Calculated properties

Compound & Symmetry & Method & Colour parameter L* & CIELAB a* & CIE 1976 b* coordinate & C*$_{ab}$ \\
\hline
Ca$_2$GePt$_3$Si$_4$ & P$\bar{4}$m2, #115 & r2SCAN meta-GGA & 79 & 0.00 & 8 & 8 \\
C$_3$Si$_3$V$_4$Zr$_2$ & C2/c, #15 & r2SCAN meta-GGA & 75 & 2 & 3 & 3 \\
AuPd$_8$Sc$_2$ & C2/m, #12 & r2SCAN meta-GGA & 80 & 1 & 1 & 2 \\
C$_2$GaHf$_4$S & P$\bar{6}$m2, #187 & r2SCAN meta-GGA & 73 & 4 & 4 & 6 \\
Hf3ZrPt2 & P4mm & r2SCAN meta-GGA & 81 & 0.00 & 5 & 5 \\
Ir$_3$La$_2$RhSi$_4$ & P$\bar{4}$m2, #115 & r2SCAN meta-GGA & 72 & 1 & 1 & 2 \\
Ag$_5$Ca$_6$Si & Cmmm, #65 & r2SCAN meta-GGA & 84 & 0.00 & 15 & 15 \\
HfSiW & Pnma, #62 & r2SCAN meta-GGA & 76 & 0.00 & 0.00 & 0.00 \\
Ca3Y2Mg4 & P-3m1 & r2SCAN meta-GGA & 79 & -1 & 6 & 6 \\
Al$_2$MgTi & P4/mmm, #123 & r2SCAN meta-GGA & 77 & 0.00 & 1 & 1 \\
Ga$_3$La$_2$Rh$_4$Zn & P$\bar{4}$m2, #115 & r2SCAN meta-GGA & 80 & -3 & 1 & 4 \\
Ca$_3$CuPd$_8$ & R3m, #160 & r2SCAN meta-GGA & 80 & 2 & 6 & 6 \\
Ba$_2$Bi$_4$Sn & I4/mmm, #139 & r2SCAN+rVV10 & 87 & -1 & 11 & 11 \\
LaB2C & R-3m & r2SCAN meta-GGA & 69 & 0.00 & 4 & 4 \\
InMn$_4$Nb & F$\bar{4}$3m, #216 & r2SCAN meta-GGA & 82 & 1 & 6 & 6 \\
Ag$_5$AuGa$_2$ & Immm, #71 & r2SCAN meta-GGA & 88 & 1 & 3 & 3 \\